DFT results

1. aminated m-HfO₂(001) (3.8 μ-NH₂ nm⁻², 3.8 μ-OH nm⁻²), W atom (in F5W; bonded to 5 F, and to N and O of the surface) of reacted WF6 (split into F5H2NW (with NH2 from the slab, on Hf and O) and F (on Hf)), adsorption density 0.95 nm⁻²: r2SCAN+rVV10 (remark: the surface is metastable, as it has a lower form; other products may be lower) smallest bond length d(W–F) 1.85 angstrom, longest W-F bond distance 2.10 angstrom, length of the W-N bond to the substrate 1.94 angstrom, length of the W-O bond to the substrate 1.99 angstrom, z coordinate relative to the highest non-hydrogen atom of the slab without adsorbate 1.7 angstrom